Compound  System  Theory  Remark  Fermi level, counted upwards from the conduction band minimum, at which the ion takes two electrons and parts into a neutral O vacancy and a distant ion (charge +1) [eV]
Cl on O's site in amorphous In-Ga-Zn oxide (In:Ga:Zn = 1:2:1)  at an O site originally bonded to Ga at 1.84 Å, Ga at 1.87 Å, Zn at 2.33 Å  HSE06 (relaxed in HSE06)  a learned potential made the glass; not checked against measurements; one site in one model  0.72
O-site F dopant in amorphous InGaZnO (In/Ga/Zn = 1/3/6)  O site originally coordinated by Ga (1.83 Å) and three Zn (1.94, 1.94 and 2.40 Å)  HISS  a learned potential made the glass; not checked against measurements; one site in one model  0.05
O-site Cl dopant in low-density a-InGaZnO4 (4.75 g/cc)  threefold O site in the pristine host, with Ga at 1.82 Å and In at 2.06 and 2.11 Å  DD-PBE0  a learned potential made the glass; not checked against measurements; one site in one model; a lower form of another sort isn't counted  -0.90
O-site Cl dopant in amorphous InGaZnO (In/Ga/Zn = 5/1/6)  threefold O site in the pristine host, with Ga at 1.84 Å and In at 2.06 and 2.16 Å  r²SCAN  a learned potential made the glass; not checked against measurements; one site in one model; a lower form exists  0.30
Cl-for-O substitution in amorphous In-Zn oxide with 1 In to every 3 Zn  O site originally coordinated by Zn (2.02 Å) and three In (2.11, 2.11 and 2.45 Å)  HSE06  a learned potential made the glass; not checked against measurements; one site in one model  0.72
O-site F dopant in amorphous InGaZnO (In/Ga/Zn = 2/1/2)  where the removed O had bonds to Ga (1.94 Å), Zn (1.98 and 1.99 Å) and In (2.22 Å)  HISS  a learned potential made the glass; not checked against measurements; one site in one model  0.78
O-site F dopant in amorphous InGaZnO (In/Ga/Zn = 5/1/3)  threefold O site in the pristine host, with Ga at 1.85 Å and Zn at 1.94 and 1.95 Å  HISS  a learned potential made the glass; not checked against measurements; one site in one model; a lower form exists  0.85
F-for-O substitution in amorphous Ga-Zn oxide with 2 Ga to every 1 Zn  averaged over sites  r²SCAN  a learned potential made the glass; not checked against measurements  0.37
F on O's site in amorphous In-Zn oxide (In:Zn = 2:1)  at an O site originally bonded to Zn at 1.87 Å, In at 2.04 Å, Zn at 2.05 Å  HSE06  a learned potential made the glass; not checked against measurements; one site in one model; a lower form exists  0.76
O-site F dopant in amorphous InGaZnO (In/Ga/Zn = 1/4/1)  at an O site with original Ga–O bond lengths of 1.81, 1.93 and 1.94 Å  r²SCAN  a learned potential made the glass; not checked against measurements; one site in one model  0.41
F-for-O substitution in amorphous Ga-Zn oxide with 1 Ga to every 1 Zn  O site originally coordinated by Ga (1.89 Å) and three Zn (1.94, 1.97 and 2.05 Å)  r²SCAN  a learned potential made the glass; not checked against measurements; one site in one model; includes a lasting rearrangement of the glass  0.26
O-site Cl dopant in amorphous InGaZnO (In/Ga/Zn = 3/1/1)  on a host O site, original nearest neighbours Zn (2.00 Å), Zn (2.06 Å), In (2.12 Å) and In (2.21 Å)  HSE06 (relaxed in HSE06)  a learned potential made the glass; not checked against measurements; one site in one model  0.75